Calculated properties

With DFT (r2SCAN), we obtain for a neutral missing oxygen atom (V_O) (next to 3 Mg and 1 Ti) in monoclinic Mg₄TiSiO₈ in C2/m (28-atom cell, from the pure elements) an E_f of 6.78 eV.

Calculations on a neutral missing cadmium atom (V_Cd) in tetragonal CdGa₂O₄ in P4̄2m (28-atom cell, from the pure elements) with MACE-MPA-0 (machine-learned potential) yield an E_f of 4.59 eV.

With DFT (r2SCAN), we obtain for HfZr2TiO8 in C222 an average volume per atom of 13.5 Å3/atom.

With hybrid DFT (HSE06), we obtain for a (010)-oriented surface of monoclinic MgBeSe₂ in Cm (5.8 Å film) a calculated band-gap energy of 3.30 eV.

Calculations on Au substituting for Si in beta-MoSi2 in P6222 (1 in 18) with rev-vdW-DF2 (remark: doubtful: it includes the strain energy of another functional's geometry) yield a substitution energy of 1.67 eV.

Calculations on a (010)-oriented surface of orthorhombic Ag₂Se in Pnma (9.6 Å film) with hybrid DFT (HSE06) yield an IP of 5.88 eV.

With MACE-MPA-0 (machine-learned potential), we obtain for tetragonal Pd₁₀Pb₂BiSb in I4/mmm a heat of formation of -0.29 eV/atom.

With HSE12s, we obtain for tetragonal ScZrTi₂P₂ in I4mm a DOS within ~0.2 eV of EF of 0.523 states/eV per atom.

Calculations on barium at the strontium position (Ba_Sr) (15-fold site) in monoclinic Sr₃Ir₂Ga₄ in C2/m (1 in 12) with DFT (PBEsol) yield a substitution energy of 0.33 eV.

With hybrid DFT (HSE06), we obtain for Ti substituting for As in Fr2NaAsBr6 in Fm-3m (1 in 4) a net spin magnetic moment per cell of 1 μ_B and a largest on-site spin moment of 0.906 μ_B.

Calculations on the (0001) surface of Mg2PdAl in P63/mmc (8.6 Å film) with r2SCAN+SOC yield a work function φ of 2.97 eV.

With BEEF-vdW, we obtain for a (001)-oriented surface of monoclinic NiCu₂Sn₄ in C2/m (15.4 Å film) a DOS within ~0.2 eV of EF of 0.401 states/eV per atom.

Calculations on a (101̄1)-oriented surface of rhombohedral Y₂Hf₂Ir₃ in R3̄m (7.8 Å film) with HISS yield a DOS within ~0.2 eV of EF of 0.585 states/eV per atom.

With DFT (PBEsol), we obtain for arsenic at the phosphorus position (As_P) in chalcopyrite-type CuPN₂ (1 in 10) a calculated max. energy gap near EF of 1.676 eV and a calculated gap between the highest occupied and lowest unoccupied levels of 1.676 eV.

With DFT (r2SCAN), we obtain for monoclinic LaInO₃ in P2₁/m a cell length a of 6.134 Å, a b of 4.114 Å and a unit cell dimension c of 6.700 Å.

With DFT (PBEsol), we obtain for trigonal Pt₂PdTe₆ in P3̄1m a heat of formation of -0.40 eV/atom.